| formula | space group | case | functional | result |
|---|---|---|---|---|
| Si7C | I-42m | - | HSE06 | theoretical widest gap near the Fermi level 1.017 eV; theoretical gap between filled and empty levels 1.017 eV |
| Rb2PdP2 | Cmcm | neutral P(i) defect, 30-site supercell | SCAN+rVV10 | net spin moment of the cell 1 μB; largest spin moment on one atom 0.205 μB |